Calculations on a (110) slab of WTiO4 [Pmc2_1] (7.2 Å thick film) with GGA-PBEsol yield a surface energy γ of 0.7 J/m2. Calculations on a (11-20) slab of Ag3Cu4 [R-3m] (5.5 Å thick film) with GGA-PBEsol yield a surface energy γ of 1.4 J/m2. Calculations on a (101) slab of TlSe-type TlInTe2 [I4/mcm] (10.8 Å thick film) with DFT-LDA (remark: doubtful: it includes the strain energy of another functional's geometry) yield a surface energy γ of 0.5 J/m2. Calculations on the (100) surface of ZnSe [Pmmn] (8.0 Å film) with GGA-PBEsol yield a surface energy γ of 0.4 J/m2. Experimentally, ZnSe (F-43m) has a surface energy of 0.6 J/m² ((110) face, fracture energy, fracture experiments). With HSE, we obtain for a (0001) slab of Pt7Pd2 [P-31m] (6.8 Å thick film) (remark: doubtful: it includes the strain energy of another functional's geometry) a surface energy γ of 1.6 J/m2. Calculations on a (010) slab of InAl2Sb3 [Cc] (20.0 Å thick film) with HSE yield a surface energy γ of 0.5 J/m2. With SG4, we obtain for a (010) slab of ZrCoSi [P2_1/m] (7.5 Å thick film) (remark: doubtful: it includes the strain energy of another functional's geometry) a surface energy γ of 2.7 J/m2. Calculations on a (100) slab of Sr2HfTe4 [Pbam] (8.2 Å thick film) with r²SCAN yield a surface energy γ of 0.6 J/m2. Calculations on a (010) slab of Sc3GeTe2 [Fddd] (8.5 Å thick film) with HISS (remark: doubtful: it includes the strain energy of another functional's geometry) yield a surface energy γ of 0.6 J/m2. With GGA-PBEsol, we obtain for a (100) slab of CoCuAl [P2_1/m] (15.4 Å thick film) a surface energy γ of 1.9 J/m2. With GGA-PBEsol, we obtain for a (001) slab of VPtB [Cmcm] (7.3 Å thick film) a surface energy γ of 3.1 J/m2. Calculations on a (001) slab of KLiCu2Cl4 [I222] (12.0 Å thick film) with DFT-LDA yield a surface energy γ of 0.2 J/m2. With r²SCAN, we obtain for a (100) slab of In2BSb3 [I-4m2] (6.4 Å thick film) a surface energy γ of 0.5 J/m2. With r²SCAN, we obtain for the (10-10) surface of YbCdSn [P-62m] (19.4 Å film) a surface energy γ of 0.9 J/m2. With LAK, we obtain for a (010) slab of ordered Zr0.5Ti0.5O2 [P2/c] (5.1 Å thick film) (remark: doubtful: it includes the strain energy of another functional's geometry) a surface energy γ of 0.6 J/m2. Calculations on a (0001) slab of Ta2Nb5 [R-3m] (6.6 Å thick film) with HSE (remark: doubtful: it includes the strain energy of another functional's geometry) yield a surface energy γ of 2.9 J/m2.